* ScSnTe in P4/nmm: LDA electronic DOS in a window of about ±0.2 eV centered on the Fermi energy 0.493 states/eV per atom, G_Hill 42.89 GPa, VRH Young's modulus 107.5 GPa, C11 135.2 GPa, C12 60.86 GPa, C13 34.63 GPa
* CuMn₃ in Pm3̄m: optB86b-vdW ΔHf 0.22 eV per atom
* HInRbSb in P3m1: r²SCAN+D3(BJ) cell volume per atom 29.1 Å3/atom
* Cu₂NiSi in I4/mmm: HSE06 C44 76.39 GPa
* AlGeNi in F4̄3m, under uniaxial strain of +1.6% in the [110] direction: PBEsol electronic DOS in a window of about ±0.2 eV centered on the Fermi energy 0.344 states/eV per atom, avg. Fermi velocity vF 8.787 10⁵ m/s, energy difference ΔE with respect to the unstrained lattice 1.860 meV per atom, σ_uniaxial (tensile > 0) 2.511 GPa
* Br₃ClS₄Zr₂ in P1: r²SCAN+D3(BJ) cell volume per atom 25.8 Å3/atom
* TiAuZnSn in Pmmm: PBEsol cell volume per atom 17.1 Å3/atom
* MgNbPt₂ in P4/mmm: HSE06 (remark: doubtful: it includes the strain energy of another functional's geometry) ΔHf -0.87 eV per atom
* CaLaMg₆ in P6̄m2: PET-OMat-S (machine-learned potential) ΔHf -0.07 eV per atom
* D03 Fe₃Ga: PBEsol+DMFT maximum dynamically screened moment of a d shell in the paramagnetic state 2.354 μB, instantaneous d-shell moment (maximum over sites) 2.631 μB
* CaAuZn2Ge in I4mm: r²SCAN lattice parameter along the a axis 4.162 Å, c-axis length 11.12 Å, mass density 7.591 g/cm3, mean distance to the closest neighbouring atom 2.664 Å
* Ba₂Bi₂O₂S₃ in C2/m: MACE-MPA-0 (machine-learned potential) cell volume per atom 25.8 Å3/atom